DFT results

* FeNi2W (P4/mmm): WC (remark: doubtful: it includes the strain energy of another functional's geometry) mixing energy relative to Fe3W and Ni3W in the Pm-3m structure -120.5 meV/atom